Simulation summary

We ran r²SCAN on trigonal F₆GaInMg [No. 149] and found that its occupation n_4p per Ga atom is 0.6, its occupied Ga 4p band center relative to the valence band maximum is -5.57 eV, its occupation n_2p per F atom is 5.6 and its occupied F 2p band center relative to the valence band maximum is -4.29 eV. We ran r²SCAN on orthorhombic Ba₄GaSi₃ [No. 25] and found that its occupation n_5p per Ba atom is 6.0, its occupied Ba 5p band centre relative to EF is -14.00 eV, its occupation n_4s per Ga atom is 1.4, its occupied Ga 4s band centre relative to EF is -5.84 eV, its occupation n_4p per Ga atom is 2.8 and its occupied Ga 4p band centre relative to EF is -1.82 eV. We ran r2SCAN+rVV10 on triclinic As₂Ca₅ [No. 2] and found that its occupation n_4s per As atom is 1.8, its occupied As 4s band centre relative to EF is -10.83 eV, its occupation n_4p per As atom is 5.0 and its occupied As 4p band centre relative to EF is -2.81 eV. When ZnTe [P42/mnm] is calculated with r2SCAN+rVV10, the occupation n_3d per Zn atom is 10, the occupied Zn 3d band center relative to the valence band maximum is -6.89 eV, the occupation n_5s per Te atom is 1.9, the occupied Te 5s band center relative to the valence band maximum is -11.12 eV, the occupation n_5p per Te atom is 5.1 and the occupied Te 5p band center relative to the valence band maximum is -2.37 eV. When monoclinic NpO₄P [No. 14] is calculated with r2SCAN+U, the occupation n_2p per O atom is 4.9 and the occupied O 2p band center relative to the valence band maximum is -5.23 eV. We ran r2SCAN+rVV10 on tetragonal Fr₄H₂S [No. 122] and found that its occupation n_1s per H atom is 1.6, its occupied H 1s band center relative to the valence band maximum is -0.81 eV, its occupation n_3p per S atom is 5.4 and its occupied S 3p band center relative to the valence band maximum is -0.39 eV. We ran r²SCAN on orthorhombic AgN₄Zr₆ [No. 63] and found that its occupation n_4d per Ag atom is 9.6, its occupied Ag 4d band centre relative to EF is -5.75 eV, its occupation n_4d per Zr atom is 2.7, its occupied Zr 4d band centre relative to EF is -3.02 eV, its occupation n_2p per N atom is 4.1 and its occupied N 2p band centre relative to EF is -5.10 eV. We ran r²SCAN on rhombohedral AgBaMg₂ [No. 160] and found that its occupation n_5p per Ba atom is 6.0, its occupied Ba 5p band centre relative to EF is -14.35 eV, its occupation n_4d per Ag atom is 9.9 and its occupied Ag 4d band centre relative to EF is -5.06 eV.